DFT results

HSE06 predicts that pyrite-type CdSe<sub>2</sub> has an atomic volume of 24.9 Å^3/atom.